{"compound": "parallel-aligned van der Waals bilayer of WSi2N4 with an AbBcBbA bottom layer and a BcCaCcB top layer", "system": "under a vertical pressure of 8 GPa, sites lettered from the bottom, anions in capitals", "method": "r²SCAN+rVV10", "remark": "not checked against measurements", "vacuum-aligned VBM at Γ (upper-side vacuum) [eV]": -4.672, "wavefunction weight on layer 1 from the bottom at the valence band edge Ev [%]": 97, "wavefunction weight on layer 2 from the bottom at the valence band edge Ev [%]": 3, "EC(K) − E_vac,top [eV]": -2.892, "fraction of the CBM state localized on layer 1 from the bottom [%]": 0.00, "fraction of the CBM state localized on layer 2 from the bottom [%]": 100}
{"compound": "hydroxylated α-Al2O3(0001), with 15.3 bridging OH per nm²", "system": "Ga atom (in Cl5Ga2; bonded to 3 Cl, and to 3 O of the surface) of the adsorbed product of the step O-H* + Ga2Cl6 → O-Ga2Cl5* + HCl, coverage 0.73 per nm²", "method": "HSE06 ΔSCF on r²SCAN+rVV10 geometries", "remark": "its lab check passed, but had no case like this; its calibration, in a metal, may not carry over; the product may have lower forms", "EB(Ga 2p3/2) (adsorbate-free surface E_vac = 0, calibrated to one experimental line) [eV]": 1122.46}
{"compound": "Sr/Zr co-doped CaTiO3 perovskite (1 Sr replacing Ca and 1 Zr replacing Ti per 8 f.u.)", "system": "one quasi-random cell, stress-free", "method": "LDA", "remark": "not checked against measurements; the perovskite cell's tilts and polarity may come from its cation order", "E − 0.875 E(perovskite CaTiO3) − 0.125 E(perovskite SrZrO3) [meV per formula unit]": 65.0}
{"compound": "CoCl2(10-14)", "system": "reaction Co(N2H4)* + N2H4(g) → Co(N2H4)2* at a top Co atom (originally bonded to 5 Cl), 1.49 nm² cell", "method": "HSE06-D3(BJ)//r²SCAN+rVV10", "remark": "not checked against measurements", "reaction energy of ligand uptake [eV]": -1.52}
{"compound": "hexagonal lanthanum(III) oxide", "system": "nearest-neighbor Ge_La–N_O pair, charge +1, spin 1/2, on the O site with 4 La at a mean 2.39 Å, about C1 symmetry, nucleus: La with 7 O at 2.40 to 2.75 Å, 4.98 Å from the atom with the most spin", "method": "PBEsol on HSE06 geometries", "remark": "this charge is never the stable one; the isotropic part lacks core polarization", "¹³⁹La Fermi contact hyperfine coupling [MHz]": 37.0, "¹³⁹La dipolar hyperfine term A_dip (A∥ = A_iso + 2A_dip) [MHz]": 12.6}
{"compound": "reactant complex of the gas-phase oxidative addition TaHCp2 + Cl2 → TaHCp2Cl2", "system": "triplet", "method": "r²SCAN-D4//ωB97X-D3(BJ)", "remark": "not checked against measurements; strong spin-orbit coupling is left out", "ΔH_298 with respect to the isolated reactants [kJ/mol]": -8.0}
{"compound": "reaction Al(C2H5)2(dmap)* → Al(C2H5)2* + dmap* on Al/Cu-terminated θ-CuAl2(101)", "system": "dmap: 1-dimethylamino-2-propoxide", "method": "rev-vdW-DF2", "remark": "this method puts whole depositions too far uphill", "ΔE of reaction with adsorbates at infinite separation [eV]": 0.19}
{"compound": "monoclinic gallia", "system": "nearest-neighbor C_O–Li_i pair, charge 0, spin 1/2, on the O site with 4 Ga at a mean 2.01 Å, about C1 symmetry, nucleus: C with 4 Ga at 1.92 to 2.23 Å and 1 Li at 2.17 Å, part of the defect and with the most spin", "method": "DD-PBE0 on HSE06 geometries", "remark": "this charge is never the stable one", "carbon-13 contact hyperfine coupling [MHz]": 44.0, "anisotropic ¹³C HFC A_aniso (A∥ = A_iso + 2A_aniso) [MHz]": 59.4, "site spin magnetisation (Voronoi-cell integration) [electrons]": 0.682}
{"compound": "zirconium oxide (ZrO2)", "space_group": "Pca2_1", "system": "point defect Re_Zr, with the pure elements as reservoirs", "method": "HSE", "remark": "an unsure finite-size correction; a hybrid suits this metal reservoir poorly; not checked against measurements", "formation energy E_f of the defect with charge -5 for a Fermi level at the top of the valence band [eV]": 31.01}
{"compound": "a bilayer of WSiGeN4 (N-Si-N-W-N-Ge-N from the bottom) on WSi2N4 in AbBcBbA AcCbCcA stacking", "system": "sites lettered from the bottom, anions in capitals, strained to a common lattice", "method": "r²SCAN+rVV10", "remark": "not checked against measurements", "ΔE vs. AbBcBbA BaAcAaB stacking [meV per unit cell]": 86.90, "distance from the top atomic plane of the lower layer to the bottom atomic plane of the upper layer [Å]": 3.484, "dipole potential step (upper vacuum relative to lower vacuum) [mV]": -553.9}
{"compound": "clean InP (110) facet", "system": "neutral Ga atom on In's site, 1.47 nm² cell", "method": "rev-vdW-DF2//r²SCAN+rVV10", "remark": "r2SCAN+rVV10 missed its lab check", "ΔE_seg from layer 6 to the surface layer, negative when the atom prefers the surface layer [eV]": 0.06, "subsurface segregation energy from layer 6 to layer 2, negative if favored [eV]": 0.00, "segregation energy from the sixth atomic layer to the third atomic layer, negative if favourable [eV]": -0.01, "E_seg, 6th → 4th layer (negative if favorable) [eV]": -0.01}
{"compound": "extra H atom at an interstitial site near the amorphous La2O3/amorphous SiO2 interface", "system": "2.8 Å into the amorphous La2O3 from interface 1, bonded to 1 La + 1 O at charge +1, bonded to 4 La at charge -1", "method": "r²SCAN", "remark": "one site in one model; a metastable level in HSE06; the H stays a proton, with its electrons on the stack's own atoms; the same calculation in HSE06 missed its lab check", "thermodynamic charge-state transition energy (+1/0) measured from the valence band top of amorphous La2O3 [eV]": 3.33}
{"compound": "conversion of aqueous [Pt(C2H3O2)(H2O)3]⁺ and C2H3O2⁻ into dissolved [Pt(C2H3O2)2(H2O)2] plus H2O", "system": "ligand, in any protonation state: acetate", "method": "ωB97M-V/C-PCM//B3LYP-D4 with no outer waters", "remark": "the same calculation in ωB97M-V/SMD missed its lab check", "log K for binding at 25 °C": 17.7}
{"compound": "β-ZrF4 (100) surface", "system": "reaction Zr(N2H4)* + N2H4(g) → Zr(N2H4)2* at a top Zr atom (originally bonded to 6 F), 1.54 nm² cell", "method": "ωB97M-V//r²SCAN+rVV10", "remark": "not checked against measurements; a state may be metastable", "reaction energy of ligand uptake [eV]": -1.09}
{"compound": "amorphous indium-zinc oxide (2:1 In:Zn)", "system": "O atom (bonded to 1 In and 3 Zn; 3.43 Å from the defect) at an O vacancy (charge +2; the missing O was bonded to 3 In and 1 Zn; nearest metals In at 2.3 Å, Zn at 2.4 Å, In at 2.7 Å, In at 2.8 Å and In at 3.0 Å)", "method": "HSE06 on r²SCAN geometries", "remark": "such values missed their lab check; a learned potential made the glass; includes a lasting rearrangement of the glass", "¹⁷O quadrupolar coupling constant C_Q [MHz]": 2.07}
{"compound": "amorphous oxide with a metal composition of In:Ga:Zn = 4:1:1", "system": "Zn atom (bonded to 4 O; 3.20 Å from the defect) at interstitial H (charge +1; as a hydroxyl; nearest metals Ga at 2.3 Å, Ga at 2.6 Å, In at 2.7 Å, Zn at 3.2 Å and In at 3.2 Å)", "method": "r²SCAN", "remark": "such values missed their lab check; a learned potential made the glass; the sign means little, as η is near 1", "QCC C_Q for Zn-67 [MHz]": -17.1, "quadrupole asymmetry parameter η": 0.92}
{"compound": "amorphous gallium-zinc oxide (1:2 Ga:Zn)", "system": "O atom (bonded to 3 Ga at 1.84 to 2.05 Å), defect-free, quenched sample 5", "method": "LAK on r²SCAN geometries", "remark": "such values missed their lab check; a learned potential made the glass", "¹⁷O quadrupolar coupling constant C_Q [MHz]": 4.28}
{"compound": "reaction Al(dmap)I2* → Al(dmap)I* + I* on Al/Cu-terminated η2-CuAl(001) (axes b < c < a)", "system": "dmap: 1-dimethylamino-2-propoxide", "method": "RPBE//rev-vdW-DF2", "energy barrier for the surface reaction from the adsorbed initial state [eV]": 0.36, "apparent activation barrier, referenced to the gas-phase reactant [eV]": -0.36}
{"compound": "α-AlF3(01-12) carrying one AlF3 adspecies", "system": "reaction Al* + 3 F* + PEt3(g) → AlF3(PEt3)(g) at the added Al atom (originally bonded to 5 F), 1.92 nm² cell", "method": "r²SCAN+rVV10", "remark": "not checked against measurements", "energy change of the overall reaction per etched atom [eV]": 1.72}
{"compound": "Si(100)-(2×1) with a monolayer of hydrogen (one H on every dimerized Si)", "system": "reaction Si-H* + Zr(NEtMe)4 → Si-NEtMe* + ZrH(NEtMe)3 (ligand's swap with surface hydrogen), 1.18 nm² cell", "method": "r²SCAN+rVV10", "remark": "crowded by its periodic images; the saddle covers only part of the step", "zero-point energy correction to the activation barrier from the adsorbed state [eV]": -0.01, "zero-point energy correction to the transition-state energy relative to the separated reactants [eV]": -0.01}
{"compound": "copper (Cu)", "space_group": "Fm-3m", "system": "substitutional-interstitial Ni-H pair (Ni on the Cu site), 108-site supercell, 3.14 Å apart, sharing 3 host neighbours, H beside 6 Cu", "method": "r²SCAN", "excess relaxation volume of the pair over the two separated defects combined [Å^3]": 0.0, "largest shift in position of any host atom [Å]": 0.04, "q_Bader(Ni) [e]": -0.07, "shortest Ni-Cu interatomic distance [Å]": 2.50, "offset Δr(Ni) from the lattice site [Å]": 0.03, "q_Bader(H) [e]": -0.28}
{"compound": "C on O's site near the interface of amorphous SiO2 on amorphous InGaZnO4 (model 2)", "system": "6.6 Å into the amorphous InGaZnO4 from interface 1", "method": "HSE", "remark": "one site in one model; shallow levels aren't counted; includes a wider rearrangement of the stack", "lowest-formation-energy charge state across the whole amorphous InGaZnO4 band gap [e]": 6}
{"compound": "clean (11-20) AlN", "system": "reaction Si2H6(g) → SiH3* + SiH3* (dissociative adsorption; SiH3 goes to the N atom and SiH3 to the Al atom) at two bonded surface atoms (bare Al and bare N), 1.07 nm² cell", "method": "r²SCAN+rVV10", "TS bond length of the new Si-N bond [Å]": 1.74, "TS bond length of the new Si-Al bond [Å]": 2.51, "Si-Si distance at the transition state (a bond that the reaction breaks) [Å]": 2.84, "lower limit on νi of the TS imaginary mode [cm⁻¹]": 334}
{"compound": "Mo on the Al site at the coincidence interface between RuAl(110) and Ta-terminated TaN(0001) in the WC structure", "system": "most stable site, one solute atom per 1.51 nm², matched at 6:10 surface cells, rotated by 24.7°, TaN strained by 1.6% and -0.5%", "method": "r²SCAN", "remark": "an idealized interface, with no sites tried inside the TaN", "nearest Ru neighbor distance of the Mo solute [Å]": 2.56, "nearest Al neighbor distance of the Mo solute [Å]": 2.91, "atoms-in-molecules (AIM) charge of the Mo solute atom [e]": 0.85, "molybdenum solute atomic volume from Voronoi analysis [Å^3]": 13.7}